rutile hafnium oxide (space group P42/mnm, no. 136), +2% uniaxial strain parallel to [110] / PBEsol (remark: without LO-TO splitting) / highest phonon wavenumber at q = 0 (without LO–TO splitting): 783 1/cm; vs expt.: unstrained HfO2 (monoclinic, P21/c): highest zone-centre phonon = 774 cm⁻¹ (highest Raman-active mode, Raman spectroscopy)
tetragonal Co9EuGe4 (space group I4/mcm, no. 140) / PBE+U / E_f: -0.2 eV/atom